Simulation summary

At the HSE level, Si-site La near the boundary between SiO2 and polar-face 4H-SiC (0.9 Å into the 4H-SiC from interface 2, the C face, (000-1), of 4H-SiC against SiO2, at a site bonded to 4 C, Fermi level at the VBM of 4H-SiC, against double hcp La and Si) (remark: one site in one model; includes a wider rearrangement of the stack; not converged with the cell's size; a hybrid's energy for a metal is a doubtful reference; not checked against measurements) shows an E^f (q = -2) of 10.20 eV. At the RPBE//rev-vdW-DF2 level, SiH3SiH2 on the Si-terminated (110) surface of Mo3Si precovered with 4.4 Cl/nm² (slab cell with a surface area of 1.35 nm²) (remark: the same calculation in rev-vdW-DF2 missed its lab check on clean surfaces; the layer rearranges into a higher form than its reference, and a lower one may exist; an adsorbate has partly split; an adsorbed state may be short-lived) shows a formation energy ΔEf with respect to gaseous SiH4 and H2 of -1.09 eV and an E_ads − E_ads(clean surface), positive if weaker of -0.02 eV. According to RPBE//rev-vdW-DF2, HCOO* on Ru(0001) bearing 1.9 pre-adsorbed 1,3-cyclohexadiene (chd) molecules per nm² (1.59 nm² cell, chd: 1,3-cyclohexadiene) (remark: the same calculation in rev-vdW-DF2 missed its lab check on clean surfaces) has a formation energy referenced to gas-phase H2O, CH4 and H2 of 1.69 eV. At the RPBE//rev-vdW-DF2 level, Rh(cyclo[C(CHCH3)CHCHCHCH])(cod) adsorbed on Rh(100) (cod: 1,5-cyclooctadiene) (remark: the same calculation in rev-vdW-DF2 missed its lab check; an adsorbate's ring lies on the surface, and has nearly left its metal; some starts fell apart, so it may be short-lived) shows a formation energy relative to Rh(s), CH4(g) and H2(g) of 17.35 eV. At the RPBE//rev-vdW-DF2 level, cyclo[C(CH)CCCCH(O)](ads) on Ir(100) (remark: the same calculation in rev-vdW-DF2 missed its lab check) shows a formation energy referenced to gas-phase CH4, H2O and H2 of 10.84 eV. At the r²SCAN level, Ga replacing As near the interface between an Al2O3 overlayer and In0.5Ga0.5As(110) (3.1 Å into the In0.5Ga0.5As from interface 1, the upper (110) face of In0.5Ga0.5As against Al2O3, at a site bonded to 2 Ga + 2 In, Fermi level at the VBM of In0.5Ga0.5As, against α-Ga and grey As) (remark: one site in one model; not checked against measurements) shows an E^f (q = +2) of 2.20 eV, an E^f (q = +1) of 2.02 eV, an E^f (q = 0) of 1.69 eV, an E^f (q = -1) of 2.30 eV and an E^f (q = -2) of 2.85 eV. At the HSE06 (relaxed in HSE06) level, interstitial O in amorphous In-Zn oxide (In:Zn = 5:1) (at a site where it rests at charge 0 as a peroxide ion, with O bonded to In at 2.13 Å, In at 2.21 Å, and O bonded to In at 2.14 Å, In at 2.33 Å, In at 2.63 Å, Fermi level at the conduction band minimum, against ½O2) (remark: a learned potential made the glass; not checked against measurements, and a related check on crystals missed; one site in one model; includes a lasting rearrangement of the glass) shows a defect formation energy E^f[X^q] for q = -1 of 0.97 eV and a defect formation energy E^f[X^q] for q = -2 of 0.07 eV. According to HISS, interstitial H near the interface of Si3N4 with GaN of either polarity (2.7 Å deep in amorphous Si3N4, from the Ga-face GaN(0001) interface (no. 1), bonded to 1 N (charge +2) or 1 Si (charge -1), EF at the GaN valence-band edge, referred to H2 molecules) (remark: one site in one model; the H stays a proton, with its electrons on the stack's own atoms; not checked against measurements) has an E^f (q = 0) of 0.54 eV. According to HISS, single hydrogen atom at an oxygen vacancy site in amorphous Al-Sn-Zn oxide, cation ratio Al:Sn:Zn = 1:2:4 (site-averaged, EF at the CBM, relative to ½O2 and ½H2) (remark: a learned potential made the glass; not checked against measurements; some of its traps are shallow in r2SCAN, and may ionise in a larger cell; at some sites another trap is over 1 eV lower) has a defect formation energy E^f[X^q] for q = -1 of 3.80 eV. At the RPBE//rev-vdW-DF2 level, SiHI2 adsorbed on Co/Si-terminated CoSi(100) precovered with 3.4 CO per nm² (1.17 nm² cell) (remark: the same calculation in rev-vdW-DF2 missed its lab check on clean surfaces) shows a formation energy referenced to gas-phase HI, SiH4 and H2 of -2.25 eV and an E_ads − E_ads(clean surface), positive if weaker of 0.23 eV. At the HSE06 (relaxed in HSE06) level, oxygen interstitial (O_i) in low-density amorphous InGaZnO4, density 5.24 g/cc (at a site where it rests at charge 0 as a peroxide ion, with O bonded to Zn at 1.96 Å, Zn at 2.10 Å, In at 2.23 Å, and O bonded to Zn at 2.01 Å, In at 2.32 Å, Fermi level at the conduction band minimum, against ½O2) (remark: a learned potential made the glass; not checked against measurements, and a related check on crystals missed; one site in one model; a lower form exists) shows a defect formation energy E^f[X^q] for q = -2 of -1.35 eV. According to r²SCAN, O interstitial near the SiO2–Si(110) interface (depth 4.8 Å in amorphous SiO2 measured from interface 1, 2 Si bonds in the 0 charge state, 2 Si bonds in the -2 charge state, EF at VBM(Si), chemical potential from isolated O2) (remark: one site in one model; the defect moves or rebonds away from this site; not converged with the cell's size; its depth differs with its charge; not checked against measurements) has an E^f (q = -2) of 0.60 eV. According to optB88-vdW//rev-vdW-DF2, Ni(cyclo[CCHCHCHCH])(NO) adsorbed on Ni-terminated δ-Ni2Si(100) (axes b < a < c) precovered with 15.3 Si per nm² (slab cell with a surface area of 1.05 nm²) (remark: the same calculation in rev-vdW-DF2 missed its lab check on clean surfaces; the surface itself rearranges; an adsorbed state may be short-lived) has a formation energy E_f with respect to solid nickel and gaseous CH4, NH3, H2O and H2 of 6.37 eV. According to HSE, extra H atom at an interstitial site near the amorphous La2O3/amorphous HfO2 interface (3.8 Å into the amorphous HfO2 from interface 1, bonded to 1 O in charge +1 and to 2 Hf + 2 La in charge -1, EF at the VBM of amorphous La2O3, vs. H2 molecules) (remark: one site in one model; its depth differs with its charge; not checked against measurements) has an E^f (q = +1) of -2.33 eV and an E^f (q = -1) of 3.69 eV. According to HSE, F interstitial in 1:4:1 (In:Ga:Zn) amorphous In-Ga-Zn oxide (site where it relaxes to a fluoride ion in the -1 charge state, F coordinated to two Ga (1.94, 2.19 Å) and one In (2.22 Å), Fermi level at the CBM, referenced to ½F2) (remark: a learned potential made the glass; not checked against measurements; one site in one model; includes a lasting rearrangement of the glass) has a defect formation energy E^f[X^q] for q = -1 of -3.11 eV. At the RPBE//rev-vdW-DF2 level, SiH2Cl adsorbed on Ni/Si-terminated NiSi(111) precovered with 1.9 (EtCp) per nm² (1.54 nm² cell) (remark: the same calculation in rev-vdW-DF2 missed its lab check on clean surfaces) shows a formation energy referenced to gas-phase SiH4, HCl and H2 of -1.20 eV. According to rev-vdW-DF2, WO adsorbed on Si-terminated tetragonal WSi2(112) precovered with 16.9 Si per nm² (1.24 nm² cell) (remark: this method missed its lab check on clean surfaces; the surface itself rearranges; the layer rearranges into a lower form than its reference) has a formation energy relative to W(s), H2O(g) and H2(g) of -0.07 eV and an E_ads − E_ads(clean surface), positive if weaker of 0.34 eV. At the RPBE//rev-vdW-DF2 level, SiICH3 adsorbed on Si-terminated HfSi(210) (axes b < c < a) (remark: the same calculation in rev-vdW-DF2 missed its lab check) shows a formation energy referenced to gas-phase CH4, SiH4, HI and H2 of -0.80 eV. According to r²SCAN, near-interface V_O in a ZrO2/SiO2/Si(001) heterostructure (0.8 Å into the amorphous SiO2 from interface 3, the second interface of SiO2 with ZrO2, at a site bonded to 1 Si + 2 Zr, Fermi level at the VBM of Si, against O2 molecules) (remark: one site in one model; not checked against measurements) has an E^f (q = +1) of 6.17 eV and an E^f (q = -1) of 7.21 eV. At the HISS level, Si on Al's site near the interface of Al2O3 on Si(001) (7.1 Å into the amorphous Al2O3 from interface 2, the lower (001) face of Si against Al2O3, at a site bonded to 5 O, Fermi level at the VBM of Si, against Si and fcc Al) (remark: one site in one model; includes a wider rearrangement of the stack; not converged with the cell's size; a hybrid's energy for a metal is a doubtful reference; not checked against measurements) shows an E^f (q = +1) of 0.60 eV. At the rev-vdW-DF2 level, CH2OH adsorbed on Mo(110) with an I precoverage of 6.2 nm⁻² (slab cell with a surface area of 1.12 nm²) (remark: this method missed its lab check on clean surfaces) shows a formation energy referenced to gas-phase CH4, H2O and H2 of 1.35 eV and an E_ads − E_ads(clean surface), positive if weaker of 0.87 eV. At the HISS level, H at an interstitial site in amorphous In-Sn oxide (In:Sn = 1:1 at. ratio) (site mean, EF set to the CBM, μ = ½E(H2)) (remark: a learned potential made the glass; not checked against measurements; some of its traps are shallow in r2SCAN, and may ionise in a larger cell) shows a defect formation energy E^f[X^q] for q = -1 of 0.29 eV. At the RPBE//rev-vdW-DF2 level, N(CH3)2 adsorbed on Si-terminated tetragonal MoSi2(112) precovered with 1.2 N(CH3)2 per nm² (slab cell with a surface area of 1.65 nm²) (remark: the same calculation in rev-vdW-DF2 missed its lab check on clean surfaces) shows a formation energy referenced to gas-phase CH4, NH3 and H2 of 1.62 eV. According to r²SCAN, an As vacancy near the Al2O3/GaAs(001) interface with As termination (6.5 Å into the GaAs from interface 1, the upper As-terminated (001) face of GaAs against Al2O3, at a site bonded to 4 Ga, Fermi level at the VBM of GaAs, against grey As) (remark: one site in one model; not converged with the cell's size; not checked against measurements) has an E^f (q = -1) of 4.04 eV. At the HSE level, a Ga vacancy near the interface of SiO2 on the polar faces of GaN (3.3 Å into the GaN from interface 1, the Ga face, (0001), of GaN against SiO2, at a site bonded to 4 N, Fermi level at the VBM of GaN, against α-Ga) (remark: one site in one model; a broken-symmetry spin state; a hybrid's energy for a metal is a doubtful reference; not checked against measurements) shows an E^f (q = +1) of 6.90 eV. According to HSE, interstitial H in amorphous In-Si oxide (In:Si = 14:1) (mean over 3 sites with 1 In around the site, Fermi level at the conduction band minimum, against ½H2) (remark: a learned potential made the glass; not checked against measurements) has a formation energy of the defect with charge -1 (non-hydride configurations excluded at charge -1) of 1.40 eV. At the r²SCAN level, Si on Hf's site near the interface of monoclinic HfO2(001) on amorphous SiO2 (0.4 Å into the monoclinic HfO2 from interface 2, at a site bonded to 7 O, Fermi level at the VBM of monoclinic HfO2, against Si and hcp Hf) (remark: one site in one model; includes a wider rearrangement of the stack; not checked against measurements) shows an E^f (q = +1) of 2.57 eV and an E^f (q = -1) of 7.60 eV. At the HSE level, interstitial O in amorphous Ga2O3 (mean over 9 sites with 3 Ga around the defect's anion, Fermi level at the conduction band minimum, against ½O2) (remark: a learned potential made the glass; not checked against measurements, and a related check on crystals missed) shows a defect formation energy E^f[X^q] for q = -2 of -2.30 eV. At the optB88-vdW//rev-vdW-DF2 level, C adsorbed on the Al/Co-terminated (110) surface of CoAl with 4.4 preadsorbed N atoms per nm² (slab cell with a surface area of 0.91 nm²) (remark: the same calculation in rev-vdW-DF2 missed its lab check on clean surfaces; the program warned about an electronic state) shows a formation energy ΔEf with respect to gaseous CH4 and H2 of 2.20 eV and an E_ads − E_ads(clean surface), positive if weaker of 0.69 eV. According to rev-vdW-DF2, Al(dmap)I adsorbed on Al-terminated Ni2Al3(10-11) (dmap: 1-dimethylamino-2-propoxide) (remark: this method missed its lab check) has a formation energy w.r.t. solid Al and CH4, H2O, NH3, HI and H2 gases of 0.03 eV. According to r2SCAN+rVV10//rev-vdW-DF2, SiCH3 adsorbed on the (131) surface of C54-phase TiSi2 with mixed Si/Ti termination (lattice parameters a < b < c) (remark: the same calculation in rev-vdW-DF2 missed its lab check) has a formation energy referenced to gas-phase CH4, SiH4 and H2 of -0.84 eV. According to HSE06 (relaxed in HSE06), Cl interstitial in 1:1:2 (In:Ga:Zn) amorphous In-Ga-Zn oxide (where the charge -1 state is a chloride ion with Cl bound to one Zn at 2.34 Å and another at 2.38 Å, Fermi energy at the conduction band edge, relative to half a Cl2 molecule) (remark: a learned potential made the glass; not checked against measurements; one site in one model) has a defect formation energy E^f[X^q] for q = -1 of -1.68 eV.